crystal; system; theory; remark; initial-state O 1s binding-energy shift (relative to its element's mean in the defect-free film) [eV]; initial-state O 1s binding-energy shift (relative to the same atom without the defect) [eV]
amorphous InGaZnO4 quenched at 270 K/ps; "O atom (bonded to 1 In, 1 Ga and 2 Zn; 3.71 Å from the defect) at interstitial H (charge -1; as a hydroxyl; nearest metals Zn at 2.6 Å, In at 2.6 Å, In at 2.7 Å, Ga at 3.0 Å and In at 3.4 Å)"; r²SCAN; "not checked against measurements; a learned potential made the glass; metals trap two of the electrons, and in HSE06 such forms are almost never as stable as charge +1; without the cell's charged background, about 0.2 eV higher per unit of positive charge; with the core hole its sign may differ"; 0.21; -0.36